Calculated properties

At the HSE06 level, MnCo intermetallic (space group Pm-3m, #221) (under biaxial strain of +2.4% in the (110) plane) (remark: doubtful) shows an E_strain of -8.732 meV per atom and an average in-plane stress (σxx + σyy)/2 (tensile > 0) of 1.567 GPa. At the rMS-RPBEl level, CaLaZn intermetallic (space group I4mm, #107) shows a heat of formation of -0.15 eV per atom. At the GGA-PBEsol level, HfNb2Mn intermetallic (space group Immm, #71) shows a softest optical mode frequency at q = 0 (negative if unstable) of 118.5 cm⁻¹. At the r²SCAN level, InAl3PSb3 (space group R3m, #160) (uniaxially strained by -2% along [11-20]) (remark: without LO-TO splitting) shows an ω_max(Γ) of 424 cm⁻¹.